Task: estimate the r2SCAN+rVV10 result for Ga4TeSeS2 [P3m1] (remark: doubtful: it includes the strain energy of another functional's geometry).
Answer: E_f -0.62 eV per atom

Q: What does SevenNet-l3i5 (machine-learned potential) give for YAuOS [P3m1, No. 156]?
A: The E_f is -1.34 eV per atom.

Q: What does MACE-MPA-0 (machine-learned potential) give for tantalum monoarsenide (TaAs) [P63/mmc, No. 194]?
A: The E_f is -0.46 eV per atom.

Q: What does SevenNet-0+D3(BJ) (machine-learned potential) give for ordered CuIn0.5Ga0.5O2 [Pmma, No. 51]?
A: The E_f is -1.25 eV per atom.

Q: What does PBE give for ordered Hf0.25Ti0.75Si0.5Ge0.5 [Pm, No. 6]?
A: The E_f is -0.66 eV per atom.

Task: estimate the PBEsol result for Sr2CaMoO6 [Fm-3m].
Answer: E_f -2.73 eV per atom

Q: What does LDA give for AlB3As4 [C2/m, No. 12] (remark: doubtful: it includes the strain energy of another functional's geometry)?
A: The E_f is 0.07 eV per atom.

Task: estimate the r2SCAN+rVV10 result for InTaS2Se2 [Pm, No. 6] (remark: doubtful: it includes the strain energy of another functional's geometry).
Answer: E_f -0.81 eV per atom

Q: What does vdW-DF2 give for nickel monosilicide (NiSi) [P63/mmc, No. 194] (started as NiAs type)?
A: The E_f is -0.18 eV per atom.
When NiSi (Pnma) is measured, the formation enthalpy is -86.1 kJ/mol, or -0.446 eV/atom (298 K).

Q: What does PBE give for ScInO3 [R32, No. 155] (remark: doubtful: it includes the strain energy of another functional's geometry)?
A: The E_f is -2.51 eV per atom.

Task: estimate the LDA result for ordered GeS0.5Se0.5 [R-3m, No. 166] (remark: doubtful: it includes the strain energy of another functional's geometry).
Answer: E_f -0.30 eV per atom

Task: estimate the PBE+D3(BJ) result for ordered W0.5Mo0.5Se2 [P-6m2, No. 187].
Answer: E_f -0.62 eV per atom